Calculated properties

trigonal Ba2SrS3 in P-3m1, #164
functional: LDA
average volume per atom: 29.4 Å3/atom

rhombohedral ordered In0.4Ga0.4Al0.2As in R3m, #160
functional: PBEsol
average volume per atom: 24.9 Å3/atom

tetragonal Ca2Ag in I4/mmm, #139
functional: r²SCAN
e-ph resistivity at room temperature (I ∥ ab): 13.31 uOhm cm
c-axis resistivity due to electron-phonon scattering at room temperature: 11.78 uOhm cm
λ: 0.251
electronic mean free path at room temperature: 11.97 nm

tetragonal TaRhCu2 in I-4m2, #119
functional: MACE-MPA-0 (machine-learned potential)
remark: without LO-TO splitting
highest-frequency Γ mode without LO–TO splitting: 189 1/cm

orthorhombic K2Li2TiSe4 in C222, #21
functional: RS-DDH+SOC
computed smallest valence-to-conduction band gap at the same k-point: 3.402 eV

Ag3AuSe2 in R-3c
functional: MACE-MPA-0 (machine-learned potential)
lowest zone-center optical phonon frequency (negative if imaginary): -31.86 1/cm

trigonal GeSi5C5Sn in P3m1, #156, ε_biax = -0.8% in the (0001) plane
functional: PET-MAD-S 1.6 (machine-learned potential)
average volume per atom: 12.5 Å3/atom

rhombohedral Nb2V3Fe in R-3m, #166, ε_biax = -1.5% in the (0001) plane
functional: r²SCAN
unit-cell edge length a: 4.946 Å
lattice constant c: 12.11 Å
crystal density: 7.656 g/cm³
average distance from each atom to its closest neighbor: 2.609 Å
minimum first-shell distance around Fe: 2.473 Å
first-shell Fe bond distance (max.): 2.473 Å

tetragonal ordered CuSn0.5Ge0.5P2 in I-4, #82
functional: vdW-DF3-opt1
computed band gap: 0.00 eV

NaAlS2 in P-3m1
functional: vdW-DF-C09
lowest zone-center optical phonon frequency (negative if imaginary): 156.0 1/cm

Sn3Se3S2Te in P1
functional: HSE06
computed band gap: 1.10 eV

cubic BaSc2Mg in Fm-3m, #225
functional: rev-vdW-DF2
DOS within ~0.2 eV of E_F: 2.193 states/eV per atom
⟨v_F⟩: 1.546 10⁵ m/s